First-principles data

* orthorhombic V-Pd compound V5Pd (Cmmm, #65), under 4.5 GPa: WC density of states within about 0.2 eV of the Fermi energy 0.895 states/eV per atom
* tetragonal Zr-Ag-Zn compound Zr2AgZn (P4/mmm, #123): r2SCAN+SOC density of states within about 0.2 eV of the Fermi energy 0.904 states/eV per atom, average Fermi velocity 3.514 10⁵ m/s